Simulation summary

unsaturated bond on a Si atom bonded to three other Si atoms, close to the interface of HfSiO4 on Si(001), 0.6 Å into the Si from interface 1, the upper (001) face of Si against HfSiO4, total charge 0, reaction: Si• + H2S → Si-SH + H
functional: r2SCAN
remark: one path at one site in one model; the released atom ends up bonded, not free; an end point may not be fully relaxed; not checked against measurements
EFS − E(DB⁰) − E(H2S, gas): 0.60 eV

ferroelectric orthorhombic HfO2, Si-on-Hf substitution paired with a Sc-on-Hf substitution, charge 0, spin 1/2, about C1 symmetry, nucleus: O with 3 Hf at 2.01 to 2.22 Å, 2.77 Å from the atom with the most spin
functional: HSE06
remark: a lower, rearranged state exists; the electron may be partly the host's own
¹⁷O principal hyperfine coupling constant (smallest in magnitude): -1.13 MHz
principal component of A(¹⁷O) with the second-largest magnitude: -1.25 MHz
principal component of A(¹⁷O) with the largest absolute value: -17.9 MHz
core correction A1c to the ¹⁷O Fermi-contact hyperfine coupling: 4.50 MHz

interstitial H near the interface of SiO2 on relaxed Si0.5Ge0.5(001), 0.3 Å into the Si0.5Ge0.5 from interface 1, bonded to 2 Si at charge +1, bonded to 1 Si at charge -1, Fermi level at the VBM of Si0.5Ge0.5, against H2 molecules
functional: r2SCAN
remark: one site in one model; not checked against measurements
ΔHf (q = +1): 0.81 eV
ΔHf (q = 0): 1.34 eV
ΔHf (q = -1): 1.48 eV

InGaZnO4 in a low-density amorphous state at 5.24 g/cm³, O atom (bonded to 2 In, 1 Ga and 1 Zn; 2.61 Å from the defect) at an O vacancy with one H 2.5 Å away (charge -1; as H on metal; the missing O was bonded to 2 In and 2 Zn; the metals nearest to the vacant site are In at 1.7 Å, Zn at 1.8 Å, In at 2.1 Å, Zn at 2.3 Å and Ga at 3.4 Å)
functional: LAK on r²SCAN geometries
remark: such values missed their lab check; a learned potential made the glass; it may ionize in a larger cell; metals trap two of the electrons, and in HSE06 such forms are almost never as stable as charge +1
¹⁷O NMR quadrupolar coupling parameter C_Q: -3.07 MHz

A-type La2O3, Zn-on-La substitution, charge -2, spin 1/2, about Cs symmetry, nucleus: La with 7 O at 2.38 to 2.82 Å, 3.73 Å from the atom with the most spin, mean of 3 alike
functional: r²SCAN on HSE06 geometries
remark: this charge is never the stable one
Voronoi spin population of the atom: 0.036 electrons

Mo in place of one Si atom 4.5 Å below the Mo/Si-terminated tetragonal MoSi2(110) surface
functional: rev-vdW-DF2
Δz of Mo from the topmost clean-surface atoms (positive outward): -4.23 angstrom
shift of Mo from its lattice site: 0.32 angstrom
Mo–Mo separation to the closest molybdenum atom: 2.49 angstrom
nearest-neighbor Mo–Si distance: 2.53 angstrom
Bader charge on Mo: 0.31 e
Δr_max (host atoms): 0.18 angstrom

InAl7N8 in Cm, Na on Al's site, an ordered alloy, on the 2a site with 4 N neighbours at a mean 1.91 Å
functional: HSE06
remark: the host's gap may be too narrow
trap level Et − Ev (1+/0): 0.51 eV
trap depth Ec − Et (1+/0): 4.03 eV
trap level Et − Ev (0/1-): 1.10 eV
trap depth Ec − Et (0/1-): 3.44 eV

monoclinic (P21/c) Hf0.5Zr0.5O2 with Al on 6.25% of the cation sites, Gd on 6.25% of the cation sites and compensating vacancies on 3.12% of the O sites, stress-free, one quasi-random Hf14Zr14Al2Gd2O62 cell
functional: HSE06 on r²SCAN+rVV10 geometries
remark: not checked against measurements; a more distorted form of the stress-free monoclinic phase is lower; 4f levels left out
highest occupied level relative to that of the polar Pca2_1 phase, aligned at the anions: 0.01 eV
conduction band minimum relative to that of the polar Pca21 phase (aligned at the anions): 0.24 eV

Zr4Al3 in P6/mmm, rearranged defect that began as N on Zr's site, begun on the 2e Zr site
functional: RPBE + defect scattering theory
remark: not checked against measurements; a host atom left its site as it relaxed; it's magnetic in only some functionals
direction-averaged residual resistivity per atomic percent in the dilute limit: 48.1 μΩ cm per at.%

tetragonal PbTiO3 in P4mm, interstitial Au, in the growth that favours it most, with chemical potentials relative to the elements of 0 eV for Au
functional: r²SCAN with HSE06 band edges
remark: a lower state may be missing; not checked against measurements
E_form at the VBM (q = +3): 0.49 eV
E_form at the VBM (q = +2): 1.96 eV
E_form at the VBM (q = +1): 2.93 eV
formation energy for EF in the middle of the band gap: 4.46 eV

(2×1)-reconstructed Si0.5Ge0.5(100) surface with each dimer atom capped by a single H, band of the N-C stretch of CH2 bonded to C and N (mixed with the C-C stretch of CH3 bonded to C; the lower in wavenumber of 2 such; one mode per cell) at the reacting site after the step Si-H* + Hf(NEtMe)4 → Si-Hf(NEtMe)3* + HNEtMe, slab model with a cell area of 1.2 nm²
functional: rev-vdW-DF2
remark: not checked against measurements; one random arrangement of the alloy; the product may have lower forms
absolute IR intensity A per cell (E-field perpendicular to the surface): 0.7 km/mol

C in Fd-3m, substitutional Mg impurity paired with a substitutional Ge impurity, charge +1, spin 1/2, about Cs symmetry, nucleus: C with 3 C at 1.47 to 1.64 Å, 1 Mg at 1.83 Å and 1 Ge at 2.35 Å, 3.01 Å from the atom with the most spin, mean of 2 alike
functional: r²SCAN on HSE06 geometries
remark: in a test radical the isotropic part was over 25% off the all-electron value
A_iso(¹³C): 7.95 MHz
b(¹³C) (where A∥ = a + 2b): 5.88 MHz

β-phase Si3N4 (0001) surface with areal densities of 6.0 NH2/nm² and 6.0 NH/nm², band of the scissor of NH2 bonded to Si (3 modes per cell) at the reacting site before the step N-H* + Mo(NtBu)2(NMe2)2 → N-Mo(NtBu)2(NMe2)* + HNMe2, slab model with a cell area of 1.5 nm²
functional: rev-vdW-DF2
remark: not checked against measurements
absolute IR intensity A per cell (E-field perpendicular to the surface): 87 km/mol

amorphous In-Ga oxide (In:Ga = 1:5), O atom (bonded to 1 In and 2 Ga; 3.74 Å from the defect) at an O vacancy holding two H (charge 0; as two H on metals; the missing O was bonded to 1 In and 2 Ga; nearest metals Ga at 1.6 Å, Ga at 2.1 Å, In at 2.4 Å, Ga at 3.2 Å and Ga at 3.6 Å)
functional: LAK on r²SCAN geometries
remark: such values missed their lab check; a learned potential made the glass
¹⁷O NMR quadrupolar coupling parameter C_Q: 5.39 MHz

gas-phase formation of Ti(CH3)I3 and In(CH3)2I from TiI4 and In(CH3)3 via ligand exchange
functional: CCSD(T)//ωB97X-D3(BJ)
remark: not checked against measurements
enthalpy change of the reaction at 298 K: -19.3 kJ mol⁻¹

bare TiN (100) substrate, surface Ti atom (bonded to 5 N and H, and to Si of the adsorbate; 0.1 Å below the adsorbate-free surface's top heavy atom) beside the adsorbed product of the step SiH3(NiPr2) → SiH3* + NiPr2*, at a coverage of 0.86/nm²
functional: RPBE ΔSCF on r²SCAN+rVV10 geometries
remark: its lab check passed, but had no case like this; its calibration, in a metal, may not carry over; the product may have lower forms
Ti 2p3/2 core-level binding energy (CLBE, Fermi-level reference, aligned to one measured peak): 454.86 eV

clean Y2O3(111) slab with the bixbyite structure, reaction Y* + CH3COOH(g) → Y(CH3COO)* + H* (on O) at a top Y atom (originally bonded to 5 O), in-plane supercell area: 1.94 nm2
functional: ωB97M-V//r²SCAN+rVV10
remark: not checked against measurements; a state may be metastable
energy of reaction for ligand uptake: -2.94 eV

amorphous Ga-Zn oxide (Ga:Zn = 2:1), Zn atom (bonded to 4 O; to 5 O without the defect; 3.93 Å from the defect) at an O vacancy holding one H (charge -1; as H on metal; the missing O was bonded to 3 Ga; nearest metals Ga at 1.2 Å, Ga at 1.8 Å, Ga at 2.8 Å, Ga at 2.9 Å and Zn at 3.5 Å)
functional: r2SCAN
remark: such values missed their lab check; a learned potential made the glass; metals trap two of the electrons
⁶⁷Zn NMR quadrupolar coupling parameter C_Q: 28.1 MHz
quadrupolar asymmetry parameter ηQ: 0.57

reaction Ru(cymene)(tmm)* + O* → Ru(cyclo[C(C(CH3)2)CHCHC(CH3)CHCH])(tmm)* + OH* on Ru(0001) precovered with 7.5 O per nm², 1.59 nm² cell, cymene: p-cymene, tmm: trimethylenemethane
functional: RPBE//rev-vdW-DF2
activation energy relative to the separately adsorbed reactants: 0.78 eV

polar Pca2_1 Hf0.5Zr0.5O2(001) slab between the Ta faces of two TaN(111) electrodes shorted together, 8 cation planes thick, ordered alloy, rock-salt TaN strained to fit the film, abrupt single-domain model, polarization counted from cubic fluorite, with 1/2 O removed and 1/2 F added for each outermost cation at its top interface
functional: PBEsol with a finer k-mesh on r²SCAN+rVV10 geometries
remark: not checked against measurements; an electrode reconstructed
energy asymmetry between the polar states, E(Pup) − E(P_down): -0.28 J/m^2

conversion of [Ca(C2H5O7P2)(H2O)6]⁻ into [Ca(C2H4O7P2)(H2O)5]²⁻ + H2O + H⁺ in aqueous solution, ligand, in any protonation state: 1-hydroxyethane-1,1-diphosphonate
functional: ωB97M-V/SMD//B3LYP-D4 with 12 explicit outer waters
remark: this method missed its lab check; the method's mean absolute error on like measurements is 1.6 log units
acid ionization constant (pK_a) at 25 °C: 9.4
ΔG°_rxn(25 °C): 53.6 kJ mol⁻¹

near-interface interstitial H atom in the pseudomorphic In0.5Ga0.5As-on-InP(001) stack, 8.9 Å deep on the In0.5Ga0.5As side of interface 1, q = +1 bonds to 1 As, q = -1 bonds to 1 Ga
functional: TASK
remark: one site in one model; one charge is only metastable; the same calculation in HSE06 missed its lab check
energy of the +1/0 transition level relative to the valence-band edge of In0.5Ga0.5As: 1.06 eV

ordered In0.5Al0.5P in P-4m2, K-on-In substitution
functional: DD-RSH-CAM
remark: a charge may not be stable; a further charge may be stable
highest thermodynamically stable charge state: 1 e

CO overlayer on Ir(100), periodic surface cell of 1.19 square nanometres
functional: rev-vdW-DF2
electron work function at a surface coverage of 8.4 nm⁻²: 6.59 eV
mean net charge per adsorbate from Bader analysis, coverage 8.4 per nm²: -0.14 e
electron work function at a surface coverage of 10.1 nm⁻²: 6.74 eV
mean net charge per adsorbate from Bader analysis, coverage 10.1 per nm²: -0.15 e
electron work function at a surface coverage of 11.8 nm⁻²: 6.76 eV
mean net charge per adsorbate from Bader analysis, coverage 11.8 per nm²: -0.14 e

protonolysis reaction Al(CH3)2I(g) + HI(g) → Al(CH3)I2(g) + CH4(g)
functional: PBE0-D3(BJ)//ωB97X-D3(BJ)
remark: the same calculation in ωB97M-V missed its lab check on activation energies
H(TS) − H(separated reactants) at 298 K on the singlet (S = 0) surface: -3.6 kJ mol⁻¹

shorted metal-ferroelectric-metal structure of Pca2_1 HfO2(001) with Pd(111) as top and bottom electrodes, single-domain film of 8 cation layers, sharp interfaces, fcc Pd electrodes strained to the film lattice, P relative to cubic fluorite
functional: PBEsol in Quantum ESPRESSO on r²SCAN+rVV10 geometries
remark: not checked against measurements; the electrode is strained by up to 5.3%; an electrode reconstructed
Ez in the film (+z along the out-of-plane polarization): 4.1 MV/cm

O monovacancy close to the am-SiO2/beta-Ga2O3(-201) heterointerface, 1.2 Å into the β-Ga2O3 from interface 2, total charge +1, reaction: H in the O vacancy → the vacancy + H on a nearby anion
functional: r²SCAN + transition-state theory with a kT/h prefactor
remark: one path at one site in one model; may include a change elsewhere in the stack; not checked against measurements
lg(kf/s⁻¹), ZPE-corrected, at 125 °C: -13.2
lg(kf/s⁻¹), ZPE-corrected, at 400 °C: -2.3
log10 of the ZPE-corrected reverse rate constant in s⁻¹ at 125 °C: 8.0
log10 of the ZPE-corrected reverse rate constant in s⁻¹ at 400 °C: 10.2

gaseous Mo(NMe2)4, name: tetrakis(dimethylamido)molybdenum
functional: binary-encounter-Bethe (BEB) theory on G0W0 levels//ωB97X-D3(BJ)
remark: not checked against measurements
total electron impact ionisation cross-section at 8 eV: 1.06 Å²
total electron impact ionisation cross-section at 10 eV: 2.93 Å²
total electron impact ionisation cross-section at 12 eV: 5.06 Å²
total electron impact ionisation cross-section at 15 eV: 9.49 Å²
total electron impact ionisation cross-section at 20 eV: 19.0 Å²
total electron impact ionisation cross-section at 30 eV: 32.1 Å²

protonolysis reaction SiI3OCH3(g) + HI(g) → SiI4(g) + CH3OH(g)
functional: ωB97M-V//ωB97X-D3(BJ)
enthalpy change of the reaction at 298 K: 43.7 kJ mol⁻¹
ΔG_rxn (100 °C, 1 bar): 45.1 kJ mol⁻¹
ΔG_rxn (200 °C, 1 bar): 45.7 kJ mol⁻¹
ΔG_rxn (300 °C, 1 bar): 46.4 kJ mol⁻¹
ΔG_rxn (400 °C, 1 bar): 47.3 kJ mol⁻¹

a-In-Zn-O (cation ratio In:Zn = 2:1), O atom (neighbours In at 2.16 Å (which has 5 O), In at 2.16 Å (6 O), In at 2.22 Å (5 O), In at 2.41 Å (6 O); 2.7 Å from the defect) at interstitial H (charge -1; as H on metal; nearest metals In at 1.9 Å, In at 1.9 Å, In at 2.5 Å, In at 3.1 Å and In at 3.4 Å)
functional: r2SCAN
remark: such values missed their lab check; a learned potential made the glass; the structure isn't a minimum in HSE06; usually not the lowest form at this charge; includes a lasting rearrangement of the glass
¹⁷O NMR quadrupolar coupling parameter C_Q: 3.14 MHz
quadrupolar asymmetry parameter ηQ: 0.54

rutile GeO2, Zn-on-Ge substitution, +1 charge state, S = 3/2, approximate C2h symmetry
functional: HSE06
total spin population on the Ge atoms: -0.06 electrons
total spin population on the O atoms: 2.89 electrons
total spin population on the Zn atoms: 0.17 electrons

(Na, Al) co-doped layered hexagonal ZnO with 8.33% Na and 8.33% Al on the cation sites, layers held flat, cell and ions relaxed to zero stress, single Zn40Na4Al4O48 SQS cell
functional: HSE06 on r²SCAN+rVV10 geometries
remark: not checked against measurements
E_VBM − E_VBM(wurtzite), aligned at the anions: -0.09 eV
conduction band edge position relative to the wurtzite conduction band edge, aligned at the anions: 0.08 eV